1. Hf5Rh4Cu in P4/mmm: PET-MAD-S 1.6 (machine-learned potential) (remark: without LO-TO splitting) ω_max(Γ) 166 1/cm